MACE-MPA-0 (machine-learned potential) gives Cr4La2Si3GeC2 [I4mm, No. 107] (remark: doubtful: the cell and its end members may not have kept one structure) a mixing enthalpy with respect to P4/mmm LaCr2Si2C and P4/mmm LaCr2Ge2C of 1.793 meV per atom.